formula, symmetry, functional, formation energy [eV/atom]
Ni9Mn3Ge4, P4/mmm, DFT-PBE, -0.21